Ir(C2H4)2(acac) adsorbed on Ir(111) precovered with 7.4 O per nm², 1.61 nm² cell, acac: acetylacetonate by rev-vdW-DF2 → longest C-O bond length in the adsorbate 1.43 Å